Computed values

## CsCl-type PdCu, (1 1 0) surface plane
PET-MAD, on structures that it relaxed and DFT didn't results
remark: on (110), with the saddle 0.17 eV below the gas
barrier to splitting gaseous H2 by a learned potential, which relaxed the structures: 0.00 eV